Relaxed structures from a DFT study of CH2CHCH2 adsorbed on Si-terminated MnP-type RhSi(011) (axes b < a < c) precovered with 10.1 Si per nm²

They can include metastable forms and reference structures, such as a clean host or a free molecule. Learned potentials proposed many of the starting structures, and made any amorphous part.

A slab (C3H5Rh48Si64), relaxed in rev-vdW-DF2 with the first 48 atoms held:
120
Lattice="13.2151 0 0 -5.5688 11.9845 0 0 0 25" pbc="T T F"
Si 12.645 1.027 6
Si 5.431 1.414 6
Si 7.949 4.023 6
Si 0.735 4.41 6
Si 3.253 7.019 6
Si 9.255 7.406 6
Si -1.443 10.016 6
Si 4.559 10.403 6
Rh 10.353 0.718 6.726
Rh 1.421 2.201 6.726
Rh 5.657 3.714 6.726
Rh 9.94 5.197 6.726
Rh 0.961 6.71 6.726
Rh 5.244 8.194 6.726
Rh -3.735 9.707 6.726
Rh 0.548 11.19 6.726
Rh 3.475 0.243 6.992
Rh 7.711 1.756 6.992
Rh -1.221 3.239 6.992
Rh 3.015 4.752 6.992
Rh 7.298 6.235 6.992
Rh -1.681 7.748 6.992
Rh 2.602 9.231 6.992
Rh 6.838 10.744 6.992
Si 3.701 2.543 7.718
Si 9.702 2.93 7.718
Si -0.995 5.539 7.718
Si 5.006 5.926 7.718
Si 7.524 8.535 7.718
Si 0.31 8.922 7.718
Si 2.828 11.531 7.718
Si -4.386 11.918 7.718
Si 0.161 2.173 8.795
Si 6.162 2.559 8.795
Si 8.68 5.169 8.795
Si 1.466 5.556 8.795
Si 3.984 8.165 8.795
Si -3.23 8.552 8.795
Si -0.712 11.161 8.795
Si 5.289 11.548 8.795
Rh 6.848 0.35 9.521
Rh 11.084 1.863 9.521
Rh 2.152 3.346 9.521
Rh 6.388 4.859 9.521
Rh -2.544 6.343 9.521
Rh 1.692 7.856 9.521
Rh 5.975 9.339 9.521
Rh -3.004 10.852 9.521
Rh 4.212 1.402 9.785
Rh -0.478 4.396 9.79
Rh 3.759 5.92 9.781
Rh 8.034 7.383 9.796
Rh -0.943 8.906 9.789
Rh 3.36 10.402 9.802
Rh 7.591 11.924 9.774
Rh 8.448 2.928 9.855
Si 1.929 1.098 10.505
Si 4.429 3.716 10.489
Si -0.269 6.707 10.487
Si 5.773 7.059 10.514
Si 8.254 9.691 10.46
Si 1.085 10.061 10.477
Si 9.118 0.734 10.562
Si 10.459 4.083 10.55
Si 5.574 0.347 11.541
Si 11.61 0.799 11.561
Si 0.937 3.371 11.615
Si 6.917 3.782 11.637
Si 9.444 6.351 11.588
Si 2.257 6.769 11.572
Si 4.779 9.352 11.579
Si -2.471 9.72 11.57
Rh 6.787 10.573 12.219
Rh 3.287 0.051 12.348
Rh 2.942 4.562 12.327
Rh 7.555 1.504 12.442
Rh -1.359 3.059 12.372
Rh -1.801 7.502 12.383
Rh 2.498 9.079 12.4
Rh 0.261 5.564 12.535
Rh 7.118 6.046 12.463
Rh 8.76 8.516 12.541
Rh -0.205 10.025 12.486
Rh 0.678 1.111 12.627
Rh 4.928 2.526 12.58
Rh 4.524 7.116 12.598
Rh 4.136 11.519 12.569
Rh 9.194 4.145 12.68
Si -4.232 10.776 13.218
Si 5.182 4.907 13.307
Si 2.673 2.236 13.425
Si -2.023 5.287 13.384
Si 0.536 7.861 13.37
Si 1.782 11.242 13.367
Si 6.451 8.38 13.505
Si 10.628 1.401 13.849
Si 8.714 2.498 14.29
Si 6.004 1.298 14.359
Si 1.776 5.545 14.434
Si 3.011 7.728 14.357
Si -2.908 8.164 14.381
Si 5.593 10.55 14.383
Si -0.9 11.306 14.412
Si -0.436 2.293 14.474
Si 8.105 5.291 14.496
Si 3.598 3.95 14.827
Si 2.407 0.119 14.856
Si 3.213 10.093 14.894
Si -0.415 4.654 15.043
Si 13.023 0.042 15.113
Si 8.165 7.566 15.101
Si -0.773 9.008 15.067
C 7.849 2.775 15.98
C 7.474 4.27 16.006
C 6.667 1.797 16.075
H 6.381 4.418 16.07
H 6.994 0.842 16.524
H 5.851 2.187 16.709
H 8.578 2.566 16.78
H 7.905 4.763 16.894

A slab (C3H5Rh48Si64), relaxed in rev-vdW-DF2 with the first 48 atoms held:
120
Lattice="13.2151 0 0 -5.5688 11.9845 0 0 0 25" pbc="T T F"
Si 12.645 1.027 6
Si 5.431 1.414 6
Si 7.949 4.023 6
Si 0.735 4.41 6
Si 3.253 7.019 6
Si 9.255 7.406 6
Si -1.443 10.016 6
Si 4.559 10.403 6
Rh 10.353 0.718 6.726
Rh 1.421 2.201 6.726
Rh 5.657 3.714 6.726
Rh 9.94 5.197 6.726
Rh 0.961 6.71 6.726
Rh 5.244 8.194 6.726
Rh -3.735 9.707 6.726
Rh 0.548 11.19 6.726
Rh 3.475 0.243 6.992
Rh 7.711 1.756 6.992
Rh -1.221 3.239 6.992
Rh 3.015 4.752 6.992
Rh 7.298 6.235 6.992
Rh -1.681 7.748 6.992
Rh 2.602 9.231 6.992
Rh 6.838 10.744 6.992
Si 3.701 2.543 7.718
Si 9.702 2.93 7.718
Si -0.995 5.539 7.718
Si 5.006 5.926 7.718
Si 7.524 8.535 7.718
Si 0.31 8.922 7.718
Si 2.828 11.531 7.718
Si -4.386 11.918 7.718
Si 0.161 2.173 8.795
Si 6.162 2.559 8.795
Si 8.68 5.169 8.795
Si 1.466 5.556 8.795
Si 3.984 8.165 8.795
Si -3.23 8.552 8.795
Si -0.712 11.161 8.795
Si 5.289 11.548 8.795
Rh 6.848 0.35 9.521
Rh 11.084 1.863 9.521
Rh 2.152 3.346 9.521
Rh 6.388 4.859 9.521
Rh -2.544 6.343 9.521
Rh 1.692 7.856 9.521
Rh 5.975 9.339 9.521
Rh -3.004 10.852 9.521
Rh 4.221 1.397 9.797
Rh 8.449 2.912 9.805
Rh -0.476 4.407 9.835
Rh 3.761 5.929 9.77
Rh 8.051 7.408 9.773
Rh -0.95 8.907 9.796
Rh 3.354 10.397 9.8
Rh 7.581 11.928 9.801
Si 9.113 0.713 10.54
Si 1.953 1.074 10.502
Si 4.434 3.727 10.467
Si 10.454 4.077 10.537
Si 5.768 7.071 10.502
Si 8.239 9.713 10.463
Si 1.063 10.072 10.483
Si -0.286 6.712 10.557
Si 5.628 0.383 11.575
Si 11.604 0.813 11.556
Si 0.926 3.377 11.587
Si 6.923 3.768 11.597
Si 9.485 6.349 11.602
Si 2.23 6.735 11.581
Si 4.762 9.339 11.594
Si -2.458 9.8 11.596
Rh 2.946 4.511 12.224
Rh 7.178 6.093 12.262
Rh 6.738 10.567 12.35
Rh 7.66 1.554 12.449
Rh -1.806 7.567 12.432
Rh 2.467 9.051 12.356
Rh 3.328 0.106 12.493
Rh 0.623 1.082 12.545
Rh 4.984 2.539 12.518
Rh -1.364 3.123 12.483
Rh 8.752 8.552 12.508
Rh -0.188 10.086 12.545
Rh 9.181 4.076 12.576
Rh 4.492 7.013 12.598
Rh 4.134 11.542 12.588
Rh 0.281 5.54 12.692
Si 2.7 2.326 13.292
Si -4.229 10.796 13.255
Si 1.804 11.289 13.311
Si 0.504 7.901 13.386
Si 9.991 1.883 13.493
Si 5.276 4.847 13.498
Si -2.13 5.373 13.474
Si 6.407 8.283 13.5
Si 11.935 0.499 14.241
Si 3.046 7.776 14.343
Si 6.14 1.543 14.354
Si -0.122 3.787 14.421
Si 7.58 4.905 14.368
Si -3.031 8.245 14.377
Si -0.789 11.453 14.489
Si 5.519 10.315 14.556
Si 3.137 4.349 14.681
Si 1.399 6.032 14.824
Si 8.039 7.202 14.84
Si 0.876 1.702 14.932
Si 8.223 2.638 14.944
Si 3.142 10.101 14.855
Si -3.082 11.868 14.99
Si -0.848 9.093 15.052
C -2.127 5.295 15.429
H 10.246 4.644 15.714
H -2.324 6.29 15.867
C -0.813 4.713 15.959
C 0.257 5.766 16.347
H -0.205 6.709 16.687
H -0.997 4.02 16.796
H 0.889 5.383 17.165

A slab (C3H5Rh48Si64), relaxed in rev-vdW-DF2 with the first 48 atoms held:
120
Lattice="13.2151 0 0 -5.5688 11.9845 0 0 0 25" pbc="T T F"
Si 12.645 1.027 6
Si 5.431 1.414 6
Si 7.949 4.023 6
Si 0.735 4.41 6
Si 3.253 7.019 6
Si 9.255 7.406 6
Si -1.443 10.016 6
Si 4.559 10.403 6
Rh 10.353 0.718 6.726
Rh 1.421 2.201 6.726
Rh 5.657 3.714 6.726
Rh 9.94 5.197 6.726
Rh 0.961 6.71 6.726
Rh 5.244 8.194 6.726
Rh -3.735 9.707 6.726
Rh 0.548 11.19 6.726
Rh 3.475 0.243 6.992
Rh 7.711 1.756 6.992
Rh -1.221 3.239 6.992
Rh 3.015 4.752 6.992
Rh 7.298 6.235 6.992
Rh -1.681 7.748 6.992
Rh 2.602 9.231 6.992
Rh 6.838 10.744 6.992
Si 3.701 2.543 7.718
Si 9.702 2.93 7.718
Si -0.995 5.539 7.718
Si 5.006 5.926 7.718
Si 7.524 8.535 7.718
Si 0.31 8.922 7.718
Si 2.828 11.531 7.718
Si -4.386 11.918 7.718
Si 0.161 2.173 8.795
Si 6.162 2.559 8.795
Si 8.68 5.169 8.795
Si 1.466 5.556 8.795
Si 3.984 8.165 8.795
Si -3.23 8.552 8.795
Si -0.712 11.161 8.795
Si 5.289 11.548 8.795
Rh 6.848 0.35 9.521
Rh 11.084 1.863 9.521
Rh 2.152 3.346 9.521
Rh 6.388 4.859 9.521
Rh -2.544 6.343 9.521
Rh 1.692 7.856 9.521
Rh 5.975 9.339 9.521
Rh -3.004 10.852 9.521
Rh 4.226 1.409 9.794
Rh 8.445 2.925 9.808
Rh -0.473 4.398 9.789
Rh 3.763 5.923 9.806
Rh 8.047 7.402 9.788
Rh -0.949 8.912 9.792
Rh 3.35 10.39 9.778
Rh 7.588 11.928 9.845
Si 9.107 0.736 10.483
Si 1.956 1.094 10.502
Si 4.433 3.725 10.502
Si 10.457 4.078 10.522
Si -0.275 6.716 10.486
Si 5.779 7.065 10.511
Si 8.248 9.706 10.482
Si 1.071 10.076 10.488
Si 5.646 0.419 11.583
Si 11.624 0.789 11.624
Si 0.959 3.409 11.615
Si 6.941 3.794 11.61
Si 9.482 6.362 11.595
Si 2.253 6.758 11.574
Si 4.767 9.351 11.58
Si -2.472 9.781 11.602
Rh 7.196 6.093 12.344
Rh 3.338 0.105 12.369
Rh -1.354 3.076 12.361
Rh 2.957 4.571 12.384
Rh -1.794 7.55 12.404
Rh 2.477 9.054 12.359
Rh 6.739 10.553 12.403
Rh 7.643 1.598 12.486
Rh 0.258 5.579 12.532
Rh 8.771 8.553 12.541
Rh -0.199 10.075 12.525
Rh 4.056 11.516 12.463
Rh 0.693 1.126 12.611
Rh 4.974 2.591 12.574
Rh 9.214 4.092 12.633
Rh 4.547 7.084 12.619
Si -4.249 10.807 13.315
Si 9.962 1.842 13.417
Si 2.698 2.268 13.368
Si 5.301 4.919 13.439
Si -2.053 5.318 13.4
Si 0.518 7.884 13.37
Si 1.769 11.278 13.369
Si 6.458 8.325 13.471
Si 2.992 7.703 14.34
Si 6.127 1.463 14.378
Si -0.424 2.264 14.426
Si 7.769 5.011 14.408
Si 1.782 5.535 14.44
Si -2.976 8.108 14.399
Si 5.398 10.816 14.392
Si -0.905 11.42 14.424
Si 3.169 10.037 14.823
Si 2.334 0.218 14.865
Si 8.149 2.692 14.93
Si 3.626 3.913 14.86
Si -0.401 4.603 14.969
Si 8.053 7.312 14.975
Si -0.838 9.051 15.027
Si 11.119 0.945 15.411
C 10.683 1.105 17.267
H 8.495 0.945 17.439
H 10.629 2.179 17.506
C 9.422 0.386 17.609
H 11.55 0.675 17.797
C 3.777 11.102 18.032
H 4.672 10.496 18.199
H 2.815 10.632 18.241

A slab (C3H5Rh48Si64), relaxed in rev-vdW-DF2 with the first 48 atoms held:
120
Lattice="13.2151 0 0 -5.5688 11.9845 0 0 0 25" pbc="T T F"
Si 12.645 1.027 6
Si 5.431 1.414 6
Si 7.949 4.023 6
Si 0.735 4.41 6
Si 3.253 7.019 6
Si 9.255 7.406 6
Si -1.443 10.016 6
Si 4.559 10.403 6
Rh 10.353 0.718 6.726
Rh 1.421 2.201 6.726
Rh 5.657 3.714 6.726
Rh 9.94 5.197 6.726
Rh 0.961 6.71 6.726
Rh 5.244 8.194 6.726
Rh -3.735 9.707 6.726
Rh 0.548 11.19 6.726
Rh 3.475 0.243 6.992
Rh 7.711 1.756 6.992
Rh -1.221 3.239 6.992
Rh 3.015 4.752 6.992
Rh 7.298 6.235 6.992
Rh -1.681 7.748 6.992
Rh 2.602 9.231 6.992
Rh 6.838 10.744 6.992
Si 3.701 2.543 7.718
Si 9.702 2.93 7.718
Si -0.995 5.539 7.718
Si 5.006 5.926 7.718
Si 7.524 8.535 7.718
Si 0.31 8.922 7.718
Si 2.828 11.531 7.718
Si -4.386 11.918 7.718
Si 0.161 2.173 8.795
Si 6.162 2.559 8.795
Si 8.68 5.169 8.795
Si 1.466 5.556 8.795
Si 3.984 8.165 8.795
Si -3.23 8.552 8.795
Si -0.712 11.161 8.795
Si 5.289 11.548 8.795
Rh 6.848 0.35 9.521
Rh 11.084 1.863 9.521
Rh 2.152 3.346 9.521
Rh 6.388 4.859 9.521
Rh -2.544 6.343 9.521
Rh 1.692 7.856 9.521
Rh 5.975 9.339 9.521
Rh -3.004 10.852 9.521
Rh 4.212 1.402 9.785
Rh -0.478 4.396 9.789
Rh 3.759 5.92 9.781
Rh 8.034 7.383 9.797
Rh -0.943 8.906 9.789
Rh 3.36 10.402 9.802
Rh 7.591 11.924 9.773
Rh 8.448 2.928 9.856
Si 1.93 1.098 10.503
Si 4.429 3.716 10.489
Si 10.458 4.083 10.55
Si -0.269 6.707 10.487
Si 5.772 7.059 10.514
Si 8.254 9.691 10.46
Si 1.085 10.061 10.478
Si 9.118 0.733 10.563
Si 5.574 0.347 11.541
Si 11.609 0.8 11.562
Si 0.937 3.371 11.614
Si 6.916 3.782 11.638
Si 9.444 6.35 11.588
Si 2.257 6.77 11.571
Si 4.78 9.354 11.58
Si -2.47 9.719 11.57
Rh 6.788 10.575 12.219
Rh 3.287 0.051 12.349
Rh 2.942 4.562 12.326
Rh 7.553 1.503 12.443
Rh -1.359 3.062 12.369
Rh -1.801 7.501 12.383
Rh 2.499 9.08 12.401
Rh 0.262 5.564 12.535
Rh 7.118 6.046 12.464
Rh 8.76 8.516 12.541
Rh -0.206 10.024 12.486
Rh 0.677 1.111 12.623
Rh 4.927 2.526 12.581
Rh 4.525 7.117 12.598
Rh 4.136 11.52 12.573
Rh 9.193 4.144 12.68
Si -4.231 10.777 13.215
Si 5.181 4.907 13.307
Si 2.671 2.235 13.423
Si -2.023 5.286 13.383
Si 0.537 7.861 13.37
Si 1.781 11.242 13.367
Si 6.451 8.381 13.506
Si 10.625 1.408 13.845
Si 8.709 2.499 14.291
Si 6.002 1.299 14.36
Si 1.776 5.544 14.434
Si 3.012 7.727 14.358
Si -2.908 8.161 14.382
Si 5.595 10.545 14.385
Si -0.898 11.304 14.413
Si -0.439 2.288 14.473
Si 8.104 5.291 14.497
Si 3.597 3.948 14.825
Si 2.411 0.118 14.857
Si 3.212 10.093 14.896
Si -0.415 4.65 15.04
Si 13.033 0.035 15.102
Si 8.166 7.566 15.103
Si -0.773 9.006 15.067
C 7.846 2.775 15.981
C 7.47 4.27 16.006
C 6.663 1.799 16.078
H 6.377 4.414 16.067
H 6.987 0.845 16.53
H 5.846 2.194 16.707
H 8.576 2.566 16.78
H 7.898 4.764 16.894

A slab (C3H5Rh48Si64), relaxed in rev-vdW-DF2 with the first 48 atoms held:
120
Lattice="13.2151 0 0 -5.5688 11.9845 0 0 0 25" pbc="T T F"
Si 12.645 1.027 6
Si 5.431 1.414 6
Si 7.949 4.023 6
Si 0.735 4.41 6
Si 3.253 7.019 6
Si 9.255 7.406 6
Si -1.443 10.016 6
Si 4.559 10.403 6
Rh 10.353 0.718 6.726
Rh 1.421 2.201 6.726
Rh 5.657 3.714 6.726
Rh 9.94 5.197 6.726
Rh 0.961 6.71 6.726
Rh 5.244 8.194 6.726
Rh -3.735 9.707 6.726
Rh 0.548 11.19 6.726
Rh 3.475 0.243 6.992
Rh 7.711 1.756 6.992
Rh -1.221 3.239 6.992
Rh 3.015 4.752 6.992
Rh 7.298 6.235 6.992
Rh -1.681 7.748 6.992
Rh 2.602 9.231 6.992
Rh 6.838 10.744 6.992
Si 3.701 2.543 7.718
Si 9.702 2.93 7.718
Si -0.995 5.539 7.718
Si 5.006 5.926 7.718
Si 7.524 8.535 7.718
Si 0.31 8.922 7.718
Si 2.828 11.531 7.718
Si -4.386 11.918 7.718
Si 0.161 2.173 8.795
Si 6.162 2.559 8.795
Si 8.68 5.169 8.795
Si 1.466 5.556 8.795
Si 3.984 8.165 8.795
Si -3.23 8.552 8.795
Si -0.712 11.161 8.795
Si 5.289 11.548 8.795
Rh 6.848 0.35 9.521
Rh 11.084 1.863 9.521
Rh 2.152 3.346 9.521
Rh 6.388 4.859 9.521
Rh -2.544 6.343 9.521
Rh 1.692 7.856 9.521
Rh 5.975 9.339 9.521
Rh -3.004 10.852 9.521
Rh -0.942 8.944 9.745
Rh 8.456 2.924 9.795
Rh -0.473 4.399 9.768
Rh 3.757 5.921 9.791
Rh 8.044 7.406 9.762
Rh 3.339 10.387 9.816
Rh 7.586 11.919 9.807
Rh 4.226 1.401 9.857
Si -0.258 6.734 10.438
Si 9.119 0.705 10.524
Si 1.969 1.051 10.52
Si 4.419 3.735 10.498
Si 10.476 4.066 10.541
Si 5.765 7.083 10.503
Si 8.257 9.701 10.519
Si 1.037 10.073 10.58
Si 5.638 0.384 11.6
Si 11.612 0.822 11.551
Si 0.934 3.391 11.586
Si 6.938 3.788 11.594
Si 9.44 6.357 11.562
Si 2.251 6.772 11.581
Si 4.751 9.355 11.604
Si -2.444 9.87 11.668
Rh -1.787 7.565 12.134
Rh 7.178 6.122 12.281
Rh 7.691 1.585 12.367
Rh -1.365 3.148 12.385
Rh 2.941 4.549 12.367
Rh 2.454 9.068 12.439
Rh 6.747 10.578 12.376
Rh 0.617 1.09 12.492
Rh 4.992 2.573 12.541
Rh 0.239 5.566 12.491
Rh 9.185 4.118 12.588
Rh 4.514 7.05 12.61
Rh 8.793 8.563 12.577
Rh 4.139 11.539 12.598
Rh 3.373 0.152 12.801
Rh -0.214 10.102 12.762
Si 9.992 1.938 13.408
Si 2.608 2.313 13.352
Si -2.087 5.358 13.431
Si 0.494 7.801 13.406
Si -4.256 10.783 13.383
Si 1.83 11.351 13.413
Si 5.309 4.892 13.483
Si 6.447 8.305 13.478
Si 11.78 0.449 14.207
Si 6.379 1.728 14.343
Si -2.86 7.577 14.331
Si 7.604 4.945 14.392
Si 1.693 5.519 14.414
Si 3.001 7.65 14.356
Si -0.508 11.739 14.481
Si 5.504 10.256 14.596
Si -0.387 4.219 14.744
Si 0.437 1.855 14.838
Si 3.483 3.937 14.853
Si 8.058 7.204 14.864
Si -0.969 8.809 14.874
Si 3.14 9.995 14.883
Si 8.406 2.795 15.045
Si 2.126 0.138 15.056
C -0.921 11.308 16.31
C -0.713 9.798 16.499
C -2.339 11.837 16.599
H 0.329 9.602 16.803
H -0.198 11.859 16.936
H 3.288 0.849 17.069
H -1.37 9.378 17.281
H -2.894 11.187 17.298

A slab (C3H5Rh48Si64), relaxed in rev-vdW-DF2 with the first 48 atoms held:
120
Lattice="13.2151 0 0 -5.5688 11.9845 0 0 0 25" pbc="T T F"
Si 12.645 1.027 6
Si 5.431 1.414 6
Si 7.949 4.023 6
Si 0.735 4.41 6
Si 3.253 7.019 6
Si 9.255 7.406 6
Si -1.443 10.016 6
Si 4.559 10.403 6
Rh 10.353 0.718 6.726
Rh 1.421 2.201 6.726
Rh 5.657 3.714 6.726
Rh 9.94 5.197 6.726
Rh 0.961 6.71 6.726
Rh 5.244 8.194 6.726
Rh -3.735 9.707 6.726
Rh 0.548 11.19 6.726
Rh 3.475 0.243 6.992
Rh 7.711 1.756 6.992
Rh -1.221 3.239 6.992
Rh 3.015 4.752 6.992
Rh 7.298 6.235 6.992
Rh -1.681 7.748 6.992
Rh 2.602 9.231 6.992
Rh 6.838 10.744 6.992
Si 3.701 2.543 7.718
Si 9.702 2.93 7.718
Si -0.995 5.539 7.718
Si 5.006 5.926 7.718
Si 7.524 8.535 7.718
Si 0.31 8.922 7.718
Si 2.828 11.531 7.718
Si -4.386 11.918 7.718
Si 0.161 2.173 8.795
Si 6.162 2.559 8.795
Si 8.68 5.169 8.795
Si 1.466 5.556 8.795
Si 3.984 8.165 8.795
Si -3.23 8.552 8.795
Si -0.712 11.161 8.795
Si 5.289 11.548 8.795
Rh 6.848 0.35 9.521
Rh 11.084 1.863 9.521
Rh 2.152 3.346 9.521
Rh 6.388 4.859 9.521
Rh -2.544 6.343 9.521
Rh 1.692 7.856 9.521
Rh 5.975 9.339 9.521
Rh -3.004 10.852 9.521
Rh 4.206 1.4 9.839
Rh 8.443 2.913 9.785
Rh -0.477 4.405 9.788
Rh 3.758 5.917 9.795
Rh 8.049 7.406 9.755
Rh -0.939 8.942 9.771
Rh 3.357 10.394 9.803
Rh 7.592 11.911 9.815
Si 9.12 0.723 10.496
Si 4.417 3.724 10.498
Si 10.438 4.089 10.491
Si -0.262 6.726 10.466
Si 5.777 7.081 10.514
Si 8.244 9.705 10.518
Si 1.075 10.07 10.497
Si 1.933 1.058 10.588
Si 5.612 0.392 11.592
Si 11.661 0.778 11.591
Si 0.937 3.419 11.586
Si 6.942 3.772 11.602
Si 9.478 6.378 11.573
Si 2.264 6.779 11.572
Si 4.818 9.367 11.604
Si -2.481 9.848 11.644
Rh -1.747 7.598 12.23
Rh -1.387 3.067 12.307
Rh 7.205 6.1 12.278
Rh 7.659 1.571 12.407
Rh 2.93 4.615 12.441
Rh 2.5 9.071 12.397
Rh 4.95 2.563 12.541
Rh 0.223 5.569 12.538
Rh 8.801 8.553 12.539
Rh 6.811 10.596 12.458
Rh 4.121 11.542 12.542
Rh 9.23 4.116 12.59
Rh 4.542 7.061 12.634
Rh -0.189 10.098 12.557
Rh 3.313 0.117 12.659
Rh 0.657 1.135 12.743
Si 2.642 2.41 13.23
Si 9.985 1.863 13.33
Si 1.808 11.288 13.303
Si 0.539 7.863 13.358
Si 5.268 4.88 13.468
Si -2.07 5.403 13.461
Si 6.433 8.357 13.504
Si -4.143 10.77 13.498
Si -2.873 7.683 14.329
Si 6.306 1.487 14.441
Si -0.58 2.503 14.41
Si 7.577 4.832 14.351
Si 1.787 5.55 14.373
Si 3.018 7.704 14.36
Si 5.397 10.601 14.438
Si -0.717 11.396 14.551
Si 8.03 7.109 14.713
Si 12.575 0.252 14.878
Si 8.388 2.624 14.936
Si -0.867 8.947 14.937
Si 3.103 10.059 14.891
Si 3.148 1 15.086
Si 4.544 3.033 15.072
Si -0.374 4.779 15.133
C -4.234 10.473 15.42
H 8.323 9.597 15.544
H -3.256 10.202 15.859
C -4.851 11.689 16.107
C 1.781 0.77 16.391
H 1.351 1.77 16.582
H 7.866 11.396 17.051
H 2.338 0.49 17.306

A slab (Rh48Si64), relaxed in rev-vdW-DF2 with the first 48 atoms held:
112
Lattice="13.2151 0 0 -5.5688 11.9845 0 0 0 25" pbc="T T F"
Si 12.645 1.027 6
Si 5.431 1.414 6
Si 7.949 4.023 6
Si 0.735 4.41 6
Si 3.253 7.019 6
Si 9.255 7.406 6
Si -1.443 10.016 6
Si 4.559 10.403 6
Rh 10.353 0.718 6.726
Rh 1.421 2.201 6.726
Rh 5.657 3.714 6.726
Rh 9.94 5.197 6.726
Rh 0.961 6.71 6.726
Rh 5.244 8.194 6.726
Rh -3.735 9.707 6.726
Rh 0.548 11.19 6.726
Rh 3.475 0.243 6.992
Rh 7.711 1.756 6.992
Rh -1.221 3.239 6.992
Rh 3.015 4.752 6.992
Rh 7.298 6.235 6.992
Rh -1.681 7.748 6.992
Rh 2.602 9.231 6.992
Rh 6.838 10.744 6.992
Si 3.701 2.543 7.718
Si 9.702 2.93 7.718
Si -0.995 5.539 7.718
Si 5.006 5.926 7.718
Si 7.524 8.535 7.718
Si 0.31 8.922 7.718
Si 2.828 11.531 7.718
Si -4.386 11.918 7.718
Si 0.161 2.173 8.795
Si 6.162 2.559 8.795
Si 8.68 5.169 8.795
Si 1.466 5.556 8.795
Si 3.984 8.165 8.795
Si -3.23 8.552 8.795
Si -0.712 11.161 8.795
Si 5.289 11.548 8.795
Rh 6.848 0.35 9.521
Rh 11.084 1.863 9.521
Rh 2.152 3.346 9.521
Rh 6.388 4.859 9.521
Rh -2.544 6.343 9.521
Rh 1.692 7.856 9.521
Rh 5.975 9.339 9.521
Rh -3.004 10.852 9.521
Rh 4.221 1.403 9.823
Rh 8.445 2.912 9.815
Rh -0.464 4.413 9.771
Rh 3.756 5.925 9.794
Rh 8.037 7.392 9.808
Rh -0.938 8.92 9.788
Rh 3.357 10.394 9.802
Rh 7.591 11.925 9.778
Si 1.936 1.09 10.524
Si 4.42 3.736 10.486
Si 10.456 4.086 10.484
Si -0.271 6.726 10.472
Si 5.78 7.059 10.533
Si 8.248 9.703 10.487
Si 1.081 10.072 10.505
Si 9.103 0.714 10.564
Si 5.639 0.388 11.595
Si 11.624 0.81 11.586
Si 0.969 3.407 11.609
Si 6.918 3.775 11.625
Si 9.444 6.34 11.591
Si 2.251 6.788 11.578
Si 4.795 9.372 11.599
Si -2.439 9.756 11.583
Rh -1.345 3.113 12.266
Rh 6.8 10.625 12.301
Rh 2.919 4.607 12.414
Rh -1.796 7.527 12.356
Rh 2.504 9.087 12.398
Rh 3.302 0.069 12.493
Rh 7.632 1.561 12.51
Rh 4.905 2.531 12.495
Rh 0.252 5.586 12.509
Rh 7.164 6.045 12.472
Rh 0.692 1.161 12.618
Rh 9.209 4.053 12.574
Rh 4.52 7.09 12.61
Rh 8.751 8.513 12.567
Rh -0.192 10.065 12.556
Rh 4.145 11.563 12.623
Si -4.173 10.769 13.196
Si 1.798 11.286 13.343
Si 2.673 2.378 13.41
Si 5.215 4.909 13.395
Si -2.072 5.32 13.385
Si 0.528 7.86 13.42
Si 10.021 1.864 13.505
Si 6.463 8.288 13.558
Si -0.871 2.162 14.41
Si 8.033 4.988 14.435
Si 1.768 5.478 14.395
Si 2.97 7.702 14.362
Si -2.947 8.016 14.385
Si 5.54 10.352 14.4
Si 6.104 1.546 14.47
Si -0.847 11.421 14.473
Si 7.409 11.853 14.73
Si 2.329 0.368 14.888
Si -0.444 4.485 14.882
Si 3.148 10.083 14.888
Si 8.252 2.647 14.976
Si 4.46 3.296 14.976
Si -0.855 9.048 15.03
Si 8.126 7.281 15.129
